{"compound": "stack of ZrO2 (monoclinic, (010) orientation) between TiN(001) electrodes with its oxygen content raised by 5.5 atoms/nm²", "system": "La on Ti's site (0.6 Å outside the electrode's outer plane; nearest its centre are La at 0.0 Å, O at 2.2 Å and N at 2.3 Å) in a stack", "method": "PBEsol on r²SCAN geometries", "remark": "atoms' shifts narrowly missed their lab check; one small model of the interface", "initial-state contribution to the defect-induced Ti 2p binding-energy shift ΔE_B of an individual atom 3.4 Å from the defect center (algebraically lower of 2 distinct shifts at that distance) [eV]": -0.09, "defect-induced ΔE_B(Ti 2p) (initial state, one atom 3.4 Å from the defect center, higher of 2 distinct values there) [eV]": 0.00, "change in initial-state O 1s binding energy caused by the defect at one atom 3.4 Å from its centre [eV]": -0.13}
{"compound": "TiN(111)–orthorhombic Hf0.5Zr0.5O2–TiN(111) sandwich structure with its oxygen content raised by 5.6 atoms/nm²", "system": "Cl on N's site (0.9 Å into the electrode from the electrode's outer plane that the polarization points towards; nearest its centre are Cl at 0.0 Å, Ti at 2.3 Å and Ti at 2.3 Å) in a stack", "method": "PBEsol on r²SCAN geometries", "remark": "atoms' shifts narrowly missed their lab check; one small model of the interface; the oxide has a head-to-head domain wall", "defect-induced ΔE_B(Ti 2p) (initial state, averaged over 2 atoms 2.3 Å from the defect center, lower of 2 distinct values there) [eV]": -0.51, "defect-induced ΔE_B(Ti 2p) (initial state, one atom 2.3 Å from the defect center, higher of 2 distinct values there) [eV]": -0.38, "change in initial-state Ti 2p binding energy caused by the defect at one atom 2.4 Å from its centre [eV]": 0.03, "defect-induced Ti 2p core-level binding energy shift (initial-state approximation, mean of 2 atoms at 2.5 Å from the defect centre) [eV]": 0.03, "change in initial-state O 1s binding energy caused by the defect at one atom 2.8 Å from its centre [eV]": -0.10, "change in initial-state O 1s binding energy caused by the defect at one atom 2.9 Å from its centre [eV]": -0.14}